GeSi5N8 [I-4, tetragonal], Bi incorporated on the Si sublattice (Bi(Si)) (site 1 of 2), 1 out of 10 | PBEsol | lattice parameter along the a axis: 6.593 angstrom | lattice parameter c: 6.746 angstrom | average distance from the impurity site to the 4 nearest atoms: 2.189 angstrom | relative change in volume per atom: 6.011 %